Calculated properties

compound  space group  case  theory  mean distance to the nearest neighbour [Å]  distance between the film's outermost nuclei [Å]  shortest distance between two atoms [Å]
rutile vanadium(IV) oxide(1 1 0) surface  P4_2/mnm  6.4 Å film  r2SCAN  1.804  5.963  1.739
Ti3C2O(0 1 0) surface  C2/m  4.5 Å film  r2SCAN  2.085  3.122  2.049